transition-state theory on rev-vdW-DF2//r²SCAN+rVV10 run on low-cristobalite SiO2(101) with 4.9 single silanol groups per square nanometre, reaction O-GeH3* + O3 → O-GeH2(OOOH)* (oxidant's insertion; following O-H* + Ge2H6 → O-GeH3* + GeH4; the grafted Ge is bonded to one O of the surface; GeH3 = germyl), 1.63 nm² surface cell (remark: not checked against measurements; one determinant describes ozone poorly) finished: log10(rate/s⁻¹) per free site from the gas at 1 Torr, 100 °C = 3.5, log10(rate/s⁻¹) per free site from the gas at 1 Torr, 200 °C = 3.1, log10(rate/s⁻¹) per free site from the gas at 1 Torr, 300 °C = 2.9, log10(rate/s⁻¹) per free site from the gas at 1 Torr, 400 °C = 2.7, log10(k/s⁻¹) from the adsorbed state at 100 °C = 10.4, log10(k/s⁻¹) from the adsorbed state at 200 °C = 10.6
r²SCAN-D4//ωB97X-D3(BJ) run on metathesis reaction SiCl(CH3)3 + GeH4 → SiHCl(CH3)2 + GeH3CH3 in the gas phase (remark: not checked against measurements) finished: enthalpy of activation at 298 K (singlet pathway, from separated reactants) = 305.6 kJ mol⁻¹